When an O atom (bonded to 1 Ga and 2 Zn at 1.85 to 1.95 Å) in amorphous In-Ga-Zn oxide (In:Ga:Zn = 1:1:2) (defect-free, quenched sample 5) is calculated with LAK on r²SCAN geometries (remark: such values missed their lab check; a learned potential made the glass), the oxygen-17 quadrupolar coupling C_Q is 3.98 MHz.
We ran LAK on r²SCAN geometries on an O atom (bonded to 3 In; 1.99 Å from the defect) at interstitial H (charge +1; as a hydroxyl; nearest metals In at 2.7 Å, In at 2.8 Å, In at 3.1 Å, In at 3.2 Å and In at 3.2 Å) in amorphous form of In2O3 (remark: such values missed their lab check; a learned potential made the glass; includes a lasting rearrangement of the glass) and found that its oxygen-17 quadrupolar coupling C_Q is 3.23 MHz.
When an O atom (bonded to 1 In, 1 Ga and 2 Zn at 1.93 to 2.20 Å) in amorphous In-Ga-Zn-O (In:Ga:Zn = 3:1:1) (quenched sample no. 2, free of defects) is calculated with HSE06 on r²SCAN geometries (remark: such values missed their lab check; a learned potential made the glass), the oxygen-17 quadrupolar coupling C_Q is -1.20 MHz.
We ran r²SCAN on an O atom (bonded to 2 In and 1 Zn; 3.79 Å from the defect) at interstitial H (charge -1; as a hydroxyl; nearest metals Zn at 2.5 Å, Zn at 2.6 Å, In at 2.7 Å, In at 2.8 Å and Zn at 2.9 Å) in amorphous In-Ga-Zn-O (In:Ga:Zn = 1:1:4) (remark: such values missed their lab check; a learned potential made the glass; it may ionize in a larger cell; metals trap two of the electrons, and in HSE06 such forms are almost never as stable as charge +1) and found that its oxygen-17 quadrupolar coupling C_Q is 5.12 MHz and its EFG asymmetry parameter η is 0.27.
When an O atom (bonded to 1 In, 1 Ga and 1 Zn; 3.24 Å from the defect) at an O vacancy (charge 0; the missing O was bonded to 2 Ga and 1 Zn; nearest metals Ga at 1.4 Å, Ga at 1.7 Å, Zn at 2.0 Å, Zn at 3.0 Å and In at 3.2 Å) in amorphous In-Ga-Zn-O (In:Ga:Zn = 2:1:2) is calculated with LAK on r²SCAN geometries (remark: such values missed their lab check; a learned potential made the glass), the oxygen-17 quadrupolar coupling C_Q is -3.41 MHz.
We ran LAK on r²SCAN geometries on an O atom (bonded to 1 In and 2 Ga; 3.18 Å from the defect) at interstitial H (charge +1; as a hydroxyl; nearest metals Ga at 2.4 Å, In at 2.5 Å, Ga at 2.5 Å, In at 2.6 Å and In at 3.3 Å) in amorphous In-Ga-O with In:Ga = 3:1 (remark: such values missed their lab check; a learned potential made the glass) and found that its oxygen-17 quadrupolar coupling C_Q is 4.83 MHz.
When an O atom (bonded to 3 Ga; 3.68 Å from the defect) at interstitial H (charge -1; as a hydroxyl; nearest metals Ga at 2.5 Å, Ga at 2.5 Å, Ga at 2.7 Å, Ga at 3.0 Å and Ga at 3.1 Å) in amorphous In-Ga-O with In:Ga = 1:5 is calculated with HSE06 on r²SCAN geometries (remark: such values missed their lab check; a learned potential made the glass; metals trap two of the electrons, and in HSE06 such forms are almost never as stable as charge +1; includes a lasting rearrangement of the glass), the oxygen-17 quadrupolar coupling C_Q is 4.40 MHz.
We ran HSE06 on r²SCAN geometries on an O atom (bonded to 2 In and 2 Zn at 1.99 to 2.15 Å) (the higher in coupling of 2 such) in amorphous In-Ga-Zn-O (In:Ga:Zn = 5:1:6) (quenched sample no. 2, free of defects) (remark: such values missed their lab check; a learned potential made the glass) and found that its oxygen-17 quadrupolar coupling C_Q is -2.39 MHz.
We ran LAK on r²SCAN geometries on an O atom (bonded to 2 Ga and 1 Zn; to 3 Ga and 1 Zn without the defect; 2.02 Å from the defect) at interstitial H (charge -1; as a hydroxyl; nearest metals Ga at 2.4 Å, Ga at 2.6 Å, Ga at 2.6 Å, Ga at 2.8 Å and Zn at 2.8 Å) in amorphous Ga-Zn-O with Ga:Zn = 5:1 (remark: such values missed their lab check; a learned potential made the glass; it may ionize in a larger cell; metals trap two of the electrons, and in HSE06 such forms are almost never as stable as charge +1; includes a lasting rearrangement of the glass) and found that its oxygen-17 quadrupolar coupling C_Q is 3.41 MHz.
We ran HSE06 on r²SCAN geometries on an O atom (bonded to 3 In and 1 Zn; 3.10 Å from the defect) at an O vacancy holding two H (charge 0; as two H on metals; the missing O was bonded to 2 In and 2 Zn; nearest metals Zn at 2.0 Å, In at 2.1 Å, In at 2.2 Å, Zn at 2.5 Å and Zn at 3.4 Å) in amorphous In-Ga-Zn oxide (In:Ga:Zn = 2:1:1) (remark: such values missed their lab check; a learned potential made the glass) and found that its oxygen-17 quadrupolar coupling C_Q is 1.34 MHz.
When an O atom (bonded to 1 In, 1 Ga and 1 Zn; to 2 In, 1 Ga and 1 Zn without the defect; 3.06 Å from the defect) at interstitial H (charge +1; as a hydroxyl; nearest metals Ga at 2.3 Å, In at 2.5 Å, In at 2.8 Å, In at 3.1 Å and Zn at 3.2 Å) in amorphous InGaZnO4 (cooled at 3 K/ps) is calculated with r²SCAN (remark: such values missed their lab check; a learned potential made the glass), the oxygen-17 quadrupolar coupling C_Q is 3.75 MHz and the EFG asymmetry parameter η is 0.50.
We ran LAK on r²SCAN geometries on an O atom (bonded to 1 In, 1 Ga and 1 Zn; 3.04 Å from the defect) at interstitial H (charge -1; as a hydroxyl; nearest metals Zn at 2.5 Å, Ga at 2.5 Å, In at 2.7 Å, In at 2.8 Å and Ga at 3.0 Å) in amorphous In-Ga-Zn-O (In:Ga:Zn = 3:2:1) (remark: such values missed their lab check; a learned potential made the glass; metals trap two of the electrons, and in HSE06 such forms are almost never as stable as charge +1; the sign means little, as η is near 1) and found that its oxygen-17 quadrupolar coupling C_Q is -2.76 MHz.
We ran HSE06 on r²SCAN geometries on an O atom (bonded to 3 Ga at 1.82 to 1.99 Å) in amorphous In-Ga-Zn-O (In:Ga:Zn = 1:4:1) (quenched sample no. 1, free of defects) (remark: such values missed their lab check; a learned potential made the glass) and found that its oxygen-17 quadrupolar coupling C_Q is 4.32 MHz.
We ran HSE06 on r²SCAN geometries on an O atom (bonded to 1 In, 2 Ga and 1 Zn; 2.60 Å from the defect) at interstitial H (charge -1; as H on metal; nearest metals Zn at 1.7 Å, Ga at 1.9 Å, Ga at 2.5 Å, Ga at 2.8 Å and Zn at 3.1 Å) in amorphous In-Ga-Zn oxide (In:Ga:Zn = 1:2:1) (remark: such values missed their lab check; a learned potential made the glass; usually not the lowest form at this charge; includes a lasting rearrangement of the glass) and found that its oxygen-17 quadrupolar coupling C_Q is 1.29 MHz.
When an O atom (bonded to 3 In and 1 Zn; 3.85 Å from the defect) at interstitial H (charge +1; as a hydroxyl; nearest metals Zn at 2.3 Å, In at 2.6 Å, In at 2.6 Å, Zn at 2.6 Å and In at 3.0 Å) in amorphous In-Ga-Zn-O (In:Ga:Zn = 4:2:3) is calculated with r²SCAN (remark: such values missed their lab check; a learned potential made the glass; the structure isn't a minimum in HSE06; includes a lasting rearrangement of the glass), the oxygen-17 quadrupolar coupling C_Q is -2.11 MHz and the EFG asymmetry parameter η is 0.61.
When an O atom (bonded to 1 In, 2 Ga and 1 Zn at 1.82 to 2.25 Å) in amorphous In-Ga-Zn-O (In:Ga:Zn = 2:2:1) (quenched sample no. 7, free of defects) is calculated with r²SCAN with semicore states (remark: such values missed their lab check; a learned potential made the glass), the oxygen-17 quadrupolar coupling C_Q is 3.84 MHz.
When an O atom (bonded to 1 In, 1 Ga and 1 Zn; 1.67 Å from the defect) at interstitial H (charge -1; as a hydroxyl; nearest metals Ga at 2.4 Å, Zn at 2.6 Å, In at 2.7 Å, In at 2.7 Å and Zn at 3.0 Å) in amorphous In-Ga-Zn oxide (In:Ga:Zn = 1:3:6) is calculated with LAK on r²SCAN geometries (remark: such values missed their lab check; a learned potential made the glass; metals trap two of the electrons, and in HSE06 such forms are almost never as stable as charge +1), the oxygen-17 quadrupolar coupling C_Q is -4.46 MHz.
When an O atom (bonded to 3 Ga; 3.96 Å from the defect) at interstitial H (charge +1; as a hydroxyl; nearest metals Ga at 2.5 Å, Ga at 2.7 Å, Ga at 2.8 Å, Ga at 2.8 Å and Ga at 2.8 Å) in amorphous form of Ga2O3 is calculated with LAK on r²SCAN geometries (remark: such values missed their lab check; a learned potential made the glass), the oxygen-17 quadrupolar coupling C_Q is 4.90 MHz.
We ran HSE06 on r²SCAN geometries on an O atom (bonded to 2 In, 1 Ga and 1 Zn at 1.83 to 2.40 Å) in amorphous In-Ga-Zn-O (In:Ga:Zn = 5:1:3) (quenched sample no. 1, free of defects) (remark: such values missed their lab check; a learned potential made the glass) and found that its oxygen-17 quadrupolar coupling C_Q is 1.83 MHz.
We ran r²SCAN on an O atom (bonded to 2 In and 2 Ga; 3.70 Å from the defect) at interstitial H (charge -1; as H on metal; nearest metals In at 1.8 Å, In at 2.2 Å, Ga at 2.3 Å, In at 2.6 Å and Ga at 3.5 Å) in amorphous In-Ga-O with In:Ga = 2:1 (remark: such values missed their lab check; a learned potential made the glass; usually not the lowest form at this charge) and found that its oxygen-17 quadrupolar coupling C_Q is 2.79 MHz and its EFG asymmetry parameter η is 0.84.
We ran HSE06 on r²SCAN geometries on an O atom (bonded to 4 In; 2.99 Å from the defect) at an O vacancy holding one H (charge +1; as H on metal; the missing O was bonded to 4 In; nearest metals In at 2.1 Å, In at 2.1 Å, In at 2.4 Å, In at 2.5 Å and In at 3.6 Å) in amorphous In-Zn-O with In:Zn = 1:1 (remark: such values missed their lab check; a learned potential made the glass; the sign means little, as η is near 1) and found that its oxygen-17 quadrupolar coupling C_Q is 1.06 MHz.
We ran HSE06 on r²SCAN geometries on an O atom (bonded to 3 In and 1 Zn at 1.91 to 2.22 Å) in amorphous In-Ga-Zn-O (In:Ga:Zn = 4:1:1) (quenched sample no. 1, free of defects) (remark: such values missed their lab check; a learned potential made the glass) and found that its oxygen-17 quadrupolar coupling C_Q is -2.42 MHz.
When an O atom (bonded to 1 In and 2 Zn at 1.94 to 2.05 Å) in amorphous In-Zn-O with In:Zn = 2:1 (quenched sample no. 2, free of defects) is calculated with r²SCAN (remark: such values missed their lab check; a learned potential made the glass), the oxygen-17 quadrupolar coupling C_Q is -4.97 MHz and the EFG asymmetry parameter η is 0.69.
When an O atom (bonded to 2 Ga and 1 Zn at 1.84 to 1.98 Å) in amorphous Ga-Zn-O with Ga:Zn = 2:1 (quenched sample no. 2, free of defects) is calculated with r²SCAN (remark: such values missed their lab check; a learned potential made the glass), the oxygen-17 quadrupolar coupling C_Q is 5.91 MHz and the EFG asymmetry parameter η is 0.60.
We ran LAK on r²SCAN geometries on an O atom (bonded to 2 In and 2 Ga; 3.17 Å from the defect) at an O vacancy (charge 0; the missing O was bonded to 3 In and 1 Ga; nearest metals Ga at 1.8 Å, In at 1.8 Å, In at 2.2 Å, In at 2.5 Å and Ga at 3.3 Å) in amorphous In-Ga-O with In:Ga = 1:1 (remark: such values missed their lab check; a learned potential made the glass) and found that its oxygen-17 quadrupolar coupling C_Q is -1.91 MHz.
When an O atom (bonded to 3 In; 4.00 Å from the defect) at an O vacancy holding one H (charge +1; as H on metal; the missing O was bonded to 2 In and 1 Ga; nearest metals Ga at 2.0 Å, In at 2.4 Å, In at 2.7 Å, In at 3.1 Å and In at 3.3 Å) in amorphous In-Ga-Zn-O (In:Ga:Zn = 10:1:1) is calculated with HSE06 on r²SCAN geometries (remark: such values missed their lab check; a learned potential made the glass), the oxygen-17 quadrupolar coupling C_Q is 3.10 MHz.
We ran r²SCAN on an O atom (bonded to 4 Zn; 2.89 Å from the defect) at an O vacancy holding two H (charge 0; as two H on metals; the missing O was bonded to 1 Ga and 3 Zn; nearest metals Zn at 1.6 Å, Ga at 1.9 Å, Zn at 1.9 Å, Zn at 3.0 Å and Zn at 3.2 Å) in amorphous Ga-Zn-O with Ga:Zn = 1:2 (remark: such values missed their lab check; a learned potential made the glass) and found that its oxygen-17 quadrupolar coupling C_Q is 2.48 MHz and its EFG asymmetry parameter η is 0.31.
When an O atom (bonded to 3 In and 2 Zn at 2.09 to 2.44 Å) in amorphous In-Ga-Zn oxide (In:Ga:Zn = 2:1:3) (defect-free, quenched sample 1) is calculated with r²SCAN with semicore states (remark: such values missed their lab check; a learned potential made the glass; the sign means little, as η is near 1), the oxygen-17 quadrupolar coupling C_Q is 0.78 MHz.
We ran HSE06 on r²SCAN geometries on an O atom (bonded to 2 In and 2 Zn; 2.67 Å from the defect) at an O vacancy holding one H (charge -1; as H on metal; the missing O was bonded to 1 In and 2 Zn; nearest metals Zn at 1.8 Å, Zn at 2.0 Å, In at 2.2 Å, In at 3.2 Å and Zn at 3.3 Å) in amorphous In-Zn oxide (In:Zn = 1:2) (remark: such values missed their lab check; a learned potential made the glass; it may ionize in a larger cell; metals trap two of the electrons, and in HSE06 such forms are almost never as stable as charge +1) and found that its oxygen-17 quadrupolar coupling C_Q is 2.15 MHz.
We ran LAK on r²SCAN geometries on an O atom (bonded to 2 In and 1 Ga; 1.72 Å from the defect) at interstitial H (charge +1; as a hydroxyl; nearest metals Zn at 2.3 Å, Ga at 2.4 Å, Zn at 2.7 Å, In at 2.8 Å and Ga at 2.9 Å) in amorphous In-Ga-Zn-O (In:Ga:Zn = 3:1:2) (remark: such values missed their lab check; a learned potential made the glass) and found that its oxygen-17 quadrupolar coupling C_Q is 3.85 MHz.